Simulation summary

compound & space group & case & functional & remark & result \\
\hline
monoclinic Cu$_2$SnTe$_3$ & Cm, #8 & $\mathrm{Au_{Cu}}$, on 1 of 10 sublattice sites & DFT (PBEsol) & - & DOS within ~0.4 eV of E$_F$ 0.245 states/eV per atom \\
NbMoSi & Pnma & (001) surface, 16.1 Å film & DFT (PBEsol) & - & work function 4.54 eV \\
tetragonal Hf$_3$MoRu$_2$ & P4/mmm, #123 & - & MACE-MPA-0 (machine-learned potential) & without LO-TO splitting & highest Γ-point phonon frequency 210 cm⁻¹ \\
monoclinic In$_5$S$_7$ & C2/m, #12 & (1 1 0) face, slab thickness = 3.6 Å & hybrid DFT (HSE06) & - & work function 4.90 eV \\
rhombohedral Ir$_2$Sc$_4$Si & R-3m, #166 & (10-11) face, slab thickness = 15.4 Å & hybrid DFT (HSE06) & doubtful: it includes the strain energy of another functional's geometry & E$_{surf}$ 1.73 J/m2 \\
Y3Pd2 & R-3 & - & MS-PBEl & - & DOS within ~0.4 eV of E$_F$ 0.976 states/eV per atom \\
In5P2AsSb2 & Cm & - & hybrid DFT (HSE06) & - & calculated width of the largest electronic gap close to E$_F$ 0.236 eV; calculated HOMO-LUMO gap 0.236 eV \\
tetragonal AlCu$_2$Ta & P4/mmm, #123 & (1 1 0) face, slab thickness = 6.1 Å & DFT (PBEsol) & - & E$_{surf}$ 2.05 J/m2 \\
monoclinic NbNiSi$_2$Zr & C2/m, #12 & (0 0 1) face, slab thickness = 8.2 Å & DFT (r2SCAN) & - & calculated band-gap energy 0.00 eV \\
orthorhombic ordered LaGa$_{0.5}$Al$_{2.5}$ & Amm2, #38 & - & optB88-vdW & doubtful: it includes the strain energy of another functional's geometry & formation energy per atom -0.51 eV atom⁻¹ \\
tetragonal Co$_3$Fe$_5$NiPt & P4mm, #99 & - & PET-OMat-S (machine-learned potential) & without LO-TO splitting & highest Γ-point phonon frequency 268 cm⁻¹ \\
Cu7Al & R-3m & (11-20) surface, 3.9 Å film & hybrid DFT (HSE06) & - & calculated band-gap energy 0.00 eV \\
tetragonal Nb$_4$Ru$_5$Zn & P4/mmm, #123 & (1 1 0) face, slab thickness = 6.7 Å & r²SCAN+D3(BJ)-ATM & - & DOS within ~0.2 eV of E$_F$ 0.674 states/eV per atom \\
ilmenite nickel(II) titanate & R-3, #148 & $\mathrm{Pb_{Ni}}$, on 1 of 8 sublattice sites & hybrid DFT (HSE06) & not the ground state & lattice constant a 5.087 Å; length of lattice vector c 14.01 Å; average bond length at the dopant site (6 nearest neighbors) 2.382 Å; per-atom volume change ΔV/V$_0$ 4.210 % \\
hexagonal Al$_3$Ca$_2$Rh & P6$_3$/mmc, #194 & (10-10) face, slab thickness = 14.4 Å & HSE12s & doubtful: it includes the strain energy of another functional's geometry & E$_{surf}$ 0.92 J/m2 \\
monoclinic AlGa$_5$N$_3$Sb$_3$ & Cm, #8 & (0 1 0) face, slab thickness = 11.1 Å & hybrid DFT (HSE06) & - & E$_{surf}$ 0.27 J/m2 \\
orthorhombic NiPTi & Pnma, #62 & $\mathrm{Pt_{Ni}}$, on 1 of 8 sublattice sites & HISS & - & DOS within ~0.4 eV of E$_F$ 0.393 states/eV per atom \\
monoclinic AgCaS$_3$Y & P2$_1$/m, #11 & (1 0 0) face, slab thickness = 7.3 Å & MACE-MPA-0 (machine-learned potential) & - & E$_{surf}$ 0.82 J/m2 \\
monoclinic B$_4$Nb$_3$ & C2/m, #12 & $\mathrm{Se_{B}}$ (9-fold site), on 1 of 20 sublattice sites & r²SCAN+rVV10 & - & DOS within ~0.4 eV of E$_F$ 0.324 states/eV per atom \\
orthorhombic Co$_2$Ge$_3$MoTi$_3$ & Amm2, #38 & - & DFT (r2SCAN) & - & V/N 14.2 Å3/atom \\
rhombohedral AsNTi$_2$ & R3m, #160 & - & hybrid DFT (HSE06) & - & DOS within ~0.2 eV of E$_F$ 0.144 states/eV per atom \\
tetragonal Co$_5$Hf$_4$Y & P4/mmm, #123 & - & hybrid DFT (HSE06) & - & net magnetization 0.42 μB/atom \\
tetragonal AuCa$_2$Ge$_4$Ir$_3$ & P-4m2, #115 & neutral $\mathrm{Xe_{i}}$, 30-atom cell, μ$_i$ = μ$_i$(pure element) & DFT (PBEsol) & - & E$_f$ 6.82 eV \\
NaAg3TiTe4 & P-43m & Mg substituting for Ag, 1 in 12 & SevenNet-l3i5 (machine-learned potential) & - & substitution energy E$_{sub}$ -1.12 eV \\